{"compound": "ZrMo2O8", "space_group": "P-3m1", "system": "2D sheet, 1-layer slab", "method": "r²SCAN+rVV10", "remark": "doubtful: it includes the strain energy of another functional's geometry", "E_f [eV per atom]": -2.50}
{"compound": "SrCaScVO6", "space_group": "I-4", "method": "PW91", "E_f [eV per atom]": -3.14}
{"compound": "natrite (Na2CO3)", "method": "r²SCAN+D3(BJ)", "remark": "doubtful: it includes the strain energy of another functional's geometry", "E_f [eV per atom]": -1.91, "expt.": "formation enthalpy = -1130.7 kJ/mol (298.15 K)"}
{"compound": "GeSiO4", "space_group": "I41md", "method": "GGA-PBEsol", "E_f [eV per atom]": -2.28}